Simulation summary

formula	space group	system	method	remark	result	experimental value
α-PbO2	Pbcn	-	SevenNet-0 (machine-learned potential)	-	formation energy -0.86 eV/atom	formation enthalpy -265.77 kJ/mol (α, orthorhombic, 298 K)
monoclinic ordered Mg1.5Zn0.25Cd0.25RhSi	Cm, #8	-	SG4	-	density of states within about 0.4 eV of the Fermi level 0.242 states/eV per atom	-
tetragonal AgInGa5	P4/mmm, #123	+1.2% (110) biaxial strain	DFT (LDA)	-	theoretical band gap 0.00 eV	-
Cs4Ag2AsSb	Amm2	-	DFT-r2SCAN	doubtful	electron effective mass 0.42 m_e	-
orthorhombic NbCo4B2	Cmmm, #65	magnetic ordering: ferromagnetic	BEEF-vdW	-	density of states within about 0.2 eV of the Fermi level 1.009 states/eV per atom; spin polarisation near the Fermi level -15.10 %; largest spin moment on one atom 0.722 μB	-
cubic Ta3Ni	Pm-3n, #223	-	DFT-r2SCAN	-	density of states within about 0.2 eV of the Fermi level 0.912 states/eV per atom; shear modulus (Hill average) 102.9 GPa; Young's modulus (Hill average) 266.1 GPa; elastic constant C11 426.1 GPa; elastic constant C12 108.5 GPa; elastic constant C44 76.39 GPa	-
rhombohedral Fr3Rb2AgSbP	R3m, #160	-	DFT-r2SCAN	-	volume 41.8 Å³/atom	-
rhombohedral BaLaPSe	R3m, #160	-	DFT-PBEsol	doubtful	static dielectric constant 24.0	-
orthorhombic MnCoZn4	Immm, #71	-	MACE-MPA-0 (machine-learned potential)	-	volume 13.5 Å³/atom	-
monoclinic ordered Cs2Cd0.5Zn0.5Ge	C2/m, #12	-3% (001) biaxial strain	DFT-PBEsol	-	electron effective mass 0.38 m_e	-
tetragonal LaMnSb2	P4/nmm, #129	-	PET-OMat-S (machine-learned potential)	-	volume 26.1 Å³/atom	-
PuMn2	Fd-3m	-	v2-sregTM	-	theoretical band gap 0.00 eV	-